Computed values

The (1 0 0) surface plane of magnesium carbide Mg<sub>2</sub>C<sub>3</sub> [C2/m] (9.3 Å thin film) was studied in r2SCAN+D3(BJ) (remark: doubtful: it includes the strain energy of another functional's geometry), where its E<sub>surf</sub> equals 2.1 J/m^2.
The (010) surface of Pd4Cu3In2 [C2/m] (4.0 Å film) was studied in PET-MAD-S 1.6 (machine-learned potential), where its E<sub>surf</sub> equals 1.4 J/m^2.
Within MACE-MPA-0 (machine-learned potential), the (1 1 0) surface plane of intermetallic MnAl<sub>4</sub> [I4/m] (8.8 Å thin film) is found to have an E<sub>surf</sub> of 1.4 J/m^2.
Within r2SCAN+SOC, the (001) surface of Zr2Sn [Pnma] (18.2 Å film) (remark: doubtful: it includes the strain energy of another functional's geometry) is found to have an E<sub>surf</sub> of 1.8 J/m^2.
The (11-20) surface of RuCo3Ni3 [R3m] (6.3 Å film) was studied in GGA-PBEsol, where its E<sub>surf</sub> equals 2.7 J/m^2.
Within GGA-PBEsol, the (0 1 0) surface plane of yttrium silicide Y<sub>3</sub>Si [Pnma] (4.5 Å thin film) is found to have an E<sub>surf</sub> of 1.2 J/m^2.
Within PBEsol+D3(BJ), the (1 0 0) surface plane of copper indium aluminum telluride Cu<sub>2</sub>InAlTe<sub>4</sub> [I-4] (12.2 Å thin film) (remark: doubtful: it includes the strain energy of another functional's geometry) is found to have an E<sub>surf</sub> of 0.9 J/m^2.
Within r²SCAN, the (101) surface of Zr3Fe2Rh [P4/mmm] (12.0 Å film) is found to have an E<sub>surf</sub> of 2.1 J/m^2.
Within BLYP+D3(BJ), the (100) surface of RbCa2Cl5 [Immm] (10.5 Å film) (remark: doubtful: it includes the strain energy of another functional's geometry) is found to have an E<sub>surf</sub> of 0.6 J/m^2.
Within HISS, the (100) surface of SrMg2Ag4 [I4/mmm] (7.2 Å film) (remark: doubtful: it includes the strain energy of another functional's geometry) is found to have an E<sub>surf</sub> of 0.9 J/m^2.
The (0 1 0) surface plane of intermetallic Mg<sub>5</sub>Sn<sub>2</sub> [Ibam] (14.1 Å thin film) was studied in r2SCAN+rVV10 (remark: doubtful: it includes the strain energy of another functional's geometry), where its E<sub>surf</sub> equals 0.7 J/m^2.
The (0 1 0) surface plane of strontium calcium selenide SrCa<sub>5</sub>Se<sub>6</sub> [C2/m] (6.3 Å thin film) was studied in GGA-PBEsol, where its E<sub>surf</sub> equals 1.0 J/m^2.
The (100) surface of LaAgOSe [P4/nmm] (8.2 Å film) was studied in vdW-DF2, where its E<sub>surf</sub> equals 0.8 J/m^2.
The (001) surface of HfTiSi [P4/nmm] (14.5 Å film) was studied in HSE (remark: doubtful: it includes the strain energy of another functional's geometry), where its E<sub>surf</sub> equals 2.0 J/m^2.
Within r²SCAN, the (0 0 1) surface plane of intermetallic WPt<sub>2</sub>Ni<sub>2</sub> [C2/m] (8.6 Å thin film) is found to have an E<sub>surf</sub> of 2.6 J/m^2.
Within GGA-PBEsol, the (0 1 0) surface plane of intermetallic Ta<sub>3</sub>Mo [Immm] (4.6 Å thin film) is found to have an E<sub>surf</sub> of 2.8 J/m^2.